| Crystal | Symmetry | System | Method | Volume [Å³/atom] |
|---|---|---|---|---|
| orthorhombic CdZn3Te2S2 | #38 | - | r²SCAN | 25.3 |
| trigonal In2AlP3 | #164 | -3% biaxial strain in the (0001) plane | GGA-PBEsol | 18.3 |
| Zr2CoRh | P4/mmm | - | MACE-MPA-0 (machine-learned potential) | 17.2 |
| tetragonal LaNiCuSi2 | #119 | - | r²SCAN+rVV10 | 16.5 |
| berndtite (SnS2) | #164 | - | SCAN+rVV10 | 23.1 |
| orthorhombic Nb3V2Zn | #65 | - | GGA-PBEsol | 15.4 |
| BaSr2CaO4 | Cmmm | -0.8% biaxial strain in the (001) plane | GGA-PBEsol | 16.7 |
| ZrPdGe2 | P4/nmm | - | r²SCAN | 17.3 |